AlGa2As3 in I-4m2, No. 119 was studied in PBEsol, where its harmonic mean of the directional hole effective masses equals 0.126 m_0, its modulus of rigidity (Hill average) equals 41.86 GPa, its E_Hill equals 104.8 GPa, its Poisson's ratio νH in the Hill approximation equals 0.252 and its theoretical Vickers hardness (Hv, empirical model) equals 6.321 GPa.
ilmenite-type magnesium titanate (external pressure of 2.5 GPa) was studied in GLLB-SC (remark: doubtful), where its harmonic mean of the directional hole effective masses equals 3.233 m_0.
Within PBE, CSiO4 in F222, No. 22 (remark: doubtful) is found to have a harmonic mean of the directional hole effective masses of 4.325 m_0.
Within PBEsol, Hf3Zr3Ge2O16 in C2 is found to have a harmonic mean of the directional hole effective masses of 1.918 m_0.